r2SCAN run on LiTa2S4 (P-6m2, hexagonal) finished: atomic volume = 17.7 A^3/atom
r2SCAN run on Cs2RbHgF6 (Fm-3m) (remark: the magnetic order is undecided) finished: magnetic moment per atom = 0.10 μ_B/atom
PBE0 run on Rb2PoF6 (Fm-3m) finished: atomic volume = 21.8 A^3/atom
r2SCAN run on EuGaSnH (P3m1, trigonal) (remark: the magnetic order is undecided) finished: magnetic moment per atom = 1.75 μ_B/atom
DD-r2SCANH with spin-orbit coupling run on NaLa2TaO6 (R3, rhombohedral) finished: lowest direct band-to-band transition energy minus band gap in DD-r2SCANH = 0.00 eV
r2SCAN run on LuAu (Cmcm, orthorhombic) finished: bulk modulus = 100 GPa
r2SCAN linear response, mean field run on VTcCl6 (P312, trigonal), transition: Néel finished: mean-field Néel temperature T_N from linear-response theory = 307 K
the RPA on the volume (on PBEsol's orbitals) run on Li4SiO4 (C2, monoclinic) finished: V_0 (RPA) = 9.18 A^3/atom
r2SCAN run on Fe2RhAu2 (I4/mmm, tetragonal) finished: largest atom-resolved magnetic moment = 3.37 μ_B, saturation magnetization = 0.00 T, magnitude of the spin polarisation of the Fermi-level density of states = 0.0 %, lowest energy among non-FM spin configurations, referenced to FM = -29 meV per magnetic atom
an optimally tuned hybrid (PBE-based, with a spin-orbit correction) run on thortveitite-type In2Si2O7 finished: calculated lowest direct band gap minus fundamental band gap from the optimally tuned hybrid = 0.10 eV
HSEsol run on Mg2SnS4 (Pnma) finished: calculated smallest direct gap = 3.28 eV, calculated E_gap with SO coupling = 3.26 eV, ρ_calc = 3.29 g/cc, energy relative to competing phases = 13 meV/atom; vs experimental value: band gap = 2.05 eV (orthorhombic, approximate), density = 3.237 g/cm³ (orthorhombic, single crystal, calculated from X-ray cell)
r2SCAN+D4 run on PCl13 (I-4, tetragonal) finished: magnetic moment per atom = 0.00 μ_B/atom
r2SCAN+U+rVV10 run on MnMoCl5 (C2221) finished: largest atom-resolved magnetic moment = 4.38 μ_B, saturation magnetization = 0.00 T
GW (G0W0 from r2SCAN) run on Li5CuO3 (Cmme, orthorhombic), start: r²SCAN finished: calculated energy band gap = 3.10 eV
HSE06 run on Rb2PbF6 (P-3m1, trigonal) finished: calculated smallest direct gap = 5.68 eV
HSE06 run on trigonal FeGa2S4 finished: calculated smallest direct gap = 1.79 eV
PBE run on GdNiSn (Pnma, orthorhombic) finished: magnetic moment per atom = 0.00 μ_B/atom
r2SCAN run on RuIr2B2 (R3m, rhombohedral) finished: atomic volume = 11.2 A^3/atom
r2SCAN run on cubic BaZrO3 (Pm-3m, cubic) finished: ρ_calc = 6.18 g/cc, energy relative to competing phases = -69 meV/atom, crystal binding energy relative to isolated atoms = 6.85 eV per atom; vs experimental value: density = 6.24 g/cm³ (cubic perovskite)
r2SCAN+D3 run on Gd6Te2S7 (P-31m) finished: largest atom-resolved magnetic moment = 6.96 μ_B, saturation magnetization = 0.00 T, lowest energy among non-FM spin configurations, referenced to FM = -2 meV per magnetic atom
r2SCAN run on CoV2S4 (C2/m, monoclinic) finished: E_form = -1.02 eV per atom
r2SCAN run on LiAu2As (Cmme, orthorhombic) finished: calculated energy band gap = 0.61 eV
r2SCAN+D4 run on P2O2F4 (P1) finished: atomic volume = 15.0 A^3/atom
r2SCAN run on stannite Cu2HgGeTe4 finished: ρ_calc = 6.59 g/cc, energy relative to competing phases = 1 meV/atom, crystal binding energy relative to isolated atoms = 2.80 eV per atom, density of states at the Fermi energy = 0.032 per eV per atom; vs experimental value: density = 6.783 g/cm³ (stannite, 300 K, X-ray)